Crystal, Case, Theory, Remark, Lower limit of log10 of the uptake-rate ratio Ru(0001)/HfO2 at 350 °C, "Maximum log10 ratio of uptake rates, Ru(0001) over HfO2, at 350 °C (upper bound)"
clean (0001) surface of ruthenium in comparison with amorphous HfO2 bearing 6.7 OH per square nanometer, "initial uptake of HfCl4 after the inhibitor benzaldehyde (100 Pa; a layer with a one-molecule gap in each cell wherever it stays), precursor pressure of 10 Pa", transition-state theory on optB88-vdW//r²SCAN+rVV10 (no better than guessing on published processes), "r2SCAN+rVV10 missed its lab check on sticking probabilities; first steps on ideal surfaces, not a film's selectivity; one patch of a glass that a learned potential made; the limits are for a further step that takes 1 s or no time; this approach missed its lab check on selectivity; uptake on HfO2 may be too high; uptake on Ru(0001) may be too high", -3.4, -0.1